First-principles data

- bare W(110), reaction AlMe2(OiPr) → AlC4H10O* + CH3* (AlMe2(OiPr) = isopropoxodimethylaluminium) at a full inhibitor layer of acetylacetone (enol) (bound by Hacac → C5H7O2* + ½ H2; 2.7 per nm²), less one molecule per cell,, 1.48 nm² cell, gas at 10 Pa: transition-state theory on r²SCAN+rVV10 (remark: not checked against measurements; from a constrained structure, not a true saddle; with estimated vibrations) log10(k_−1/s⁻¹) for the reverse step at 250 °C 9.8, log10(r_fwd / s⁻¹) per site at 250 °C, reverse reaction neglected 4.3
- single Bi atom on unsupported 1H-phase WSe2 monolayer with a W vacancy and three of the Se atoms bonded to it also missing, cut from the upper face: RPBE on r²SCAN+rVV10 geometries (remark: not checked against measurements; leaving the opening costs more) E_a for penetration of the sheet from above, from the landing site 1.23 eV, through-layer migration barrier for an atom landing on the lower face, relative to its landing site 1.23 eV